Calculated properties

Cs2RbKH4 (space group Cmmm) by OFR2 → ΔE_mix vs. Cmmm Rb3KH4 and Cmmm Cs3KH4 13.49 meV atom⁻¹